Compound; Space group; Case; Theory; Lattice thermal conductivity along [001] at 300 K obtained by solving the BTE with r2SCAN force constants [W/(m·K)]
MgSi11C11; P3m1; temperature: 300; r²SCAN; 53.14